Rh vacancy on Si-terminated B20 RhSi(110), ideal bulk truncation, energetically most favorable termination | PBEsol + transition-state theory with r2SCAN vibrations (remark: the same calculation in r2SCAN missed its lab check on pure metals' adatoms; a lower path may exist) | base-10 logarithm of the defect diffusion coefficient (cm²/s) parallel to [001] at 300 °C: -22.0 | decimal logarithm of the thickness-weighted surface mass diffusivity δD in cm³/s at 100 °C, [001] direction, in the stoichiometric crystal: -52.0 | decimal logarithm of the thickness-weighted surface mass diffusivity δD in cm³/s at 300 °C, [001] direction, in the stoichiometric crystal: -37.1 | decimal logarithm of the thickness-weighted surface mass diffusivity δD in cm³/s at 400 °C, [001] direction, in the stoichiometric crystal: -33.0
the Si vacancy on Si-terminated CuAl2-type Ta2Si(211), top atoms shifted to the lowest form found in the cut's own cell | RPBE + transition-state theory with r2SCAN vibrations (remark: the same calculation in r2SCAN missed its lab check on pure metals' adatoms; this form of the face wouldn't be stable in equilibrium) | base-10 logarithm of the defect diffusion coefficient (cm²/s) parallel to [-111] at 300 °C: -12.6 | decimal logarithm of the thickness-weighted surface mass diffusivity δD in cm³/s at 100 °C, [-111] direction, in the stoichiometric crystal: -31.6 | decimal logarithm of the thickness-weighted surface mass diffusivity δD in cm³/s at 300 °C, [-111] direction, in the stoichiometric crystal: -24.0 | decimal logarithm of the thickness-weighted surface mass diffusivity δD in cm³/s at 400 °C, [-111] direction, in the stoichiometric crystal: -21.9